Ta(N(CH3)2)N adsorbed on N-terminated ε-TaN(10-11)
functional: rev-vdW-DF2
shortest bond from adsorbate Ta to surface N: 2.00 Å
shortest bond from adsorbate Ta to surface Ta: 2.86 Å
shortest bond from adsorbate N to surface Ta: 2.10 Å
longest Ta-N bond length within the adsorbate: 2.00 Å
C-N bond length within the adsorbate: 1.46 Å